* ScHf6N8 (space group Fm-3m), interstitial Al: r2SCAN meta-GGA Al binding energy (one added atom) 1.63 eV, voltage on addition of one Al atom 0.54 V, relaxation volume of one Al interstitial 0.3 Å³, change in the cell's net magnetic moment due to a single aluminum interstitial 0.00 Bohr magnetons
* N₂SiTi₃ (space group P6₃/mmc, no. 194), Alᵢ: r2SCAN meta-GGA (remark: with the framework broken) Al binding energy (one added atom) -2.30 eV
* CrN₂ (space group P6₃/mmc, no. 194), Alᵢ: r2SCAN meta-GGA (remark: may include the filling of a band, with the framework broken) Al binding energy (one added atom) -5.47 eV
* Ge₂Ni₅ (space group P6₃cm, no. 185), Alᵢ: r2SCAN meta-GGA (remark: with the framework broken) Al binding energy (one added atom) 0.60 eV
* C₂SiV₅ (space group I4/mcm, no. 140), Alᵢ: r2SCAN meta-GGA (remark: with one C atom pushed out of its site, with the framework broken) Al binding energy (one added atom) -4.48 eV
* Hf₈N₅ (space group P4̄m2, no. 115), Alᵢ: r2SCAN meta-GGA Al binding energy (one added atom) -3.82 eV, voltage on addition of one Al atom -1.27 V, relaxation volume of one Al interstitial 16.4 Å³, change in the cell's net magnetic moment due to a single aluminum interstitial 0.00 Bohr magnetons
* BIr (space group P6̄m2, no. 187), Alᵢ: r2SCAN meta-GGA (remark: for that concentration alone, with the framework broken) Al binding energy (one added atom) -0.32 eV
* Ca₂O₈Zr₃ (space group C2/m, no. 12), Alᵢ: r2SCAN meta-GGA (remark: with the framework broken) Al binding energy (one added atom) -3.03 eV